Sr3PdP4 in No. 71, Na_Sr (8-fold site), 1-in-12 replacement
functional: r2SCAN+SOC
density of states within about 0.4 eV of the Fermi level: 0.273 states/eV per atom

Ru8GeSi7 in P4/mmm
functional: revTPSS
density of states within about 0.4 eV of the Fermi level: 0.164 states/eV per atom